We ran r²SCAN+rVV10 on a single Pb adatom on Cu(111) and found that its adatom–Cu bond length (shortest) at the most stable site is 2.67 Å, its vertical distance above the outermost atom of the clean surface, at the minimum-energy site is 2.19 Å, its Bader charge at the most stable site is 0.40 e, its adatom local spin magnetic moment, magnitude, by Hirshfeld analysis at the energetically most favourable site is 0.00 Bohr magnetons and its ΔE_hcp-fcc is 0.034 eV.